First-principles data

PBE+D3(BJ) predicts that InSbSeTe2 [P21/m] has an avg. NN distance at the In site (6 neighbors) of 2.898 angstrom.